r²SCAN ΔSCF on r²SCAN+rVV10 geometries gives an O atom (in a molecule with no bond to the surface; bonded to C and Si; one of 4 alike) of intact adsorbed Si(OEt)4 on amorphous SiO2 with 4.1 Si-CH3 per nm² (coverage 0.69 per nm²) (remark: its lab check passed, but had no case like this; one small patch, and a learned potential made the glass) a core-level O 1s binding energy (from the vacuum level of the adsorbate-free surface, calibrated to one measured line) of 536.76 eV, a core-level O 1s binding-energy shift (relative to the substrate's own line) of -0.58 eV, an initial-state part of the O 1s shift (relative to the substrate's own line) of -0.59 eV and a final-state (screening) part of the O 1s shift (relative to the substrate's own line) of 0.01 eV.